Computed values

rSCAN gives NbSi$_4$TaTi$_2$ (space group Pmmm, orthorhombic) a N(E) within ~0.2 eV of E$_F$ of 0.462 states/eV per atom. DFT-PBEsol gives CNTaV (space group Pmm2, orthorhombic) (remark: doubtful: it includes the strain energy of another functional's geometry) a formation energy of -0.87 eV per atom.